CHGNet 0.3.0 (machine-learned potential) run on NbSe2, freestanding sheet finished: mean in-plane Young's modulus of the sheet = 30.94 N/m
GGA-PBE run on chalcopyrite CuGaTe2 finished: density = 5.715 g/cm³, mean distance to the nearest neighbour = 2.615 Å, lattice constant a = 6.093 Å, lattice constant c = 12.16 Å, mean distance from the Te site to its 4 nearest neighbours = 2.637 Å [measured: density = 5.99 g/cm³ (chalcopyrite), a = 6.013, c = 11.93 Å (chalcopyrite, 298 K)]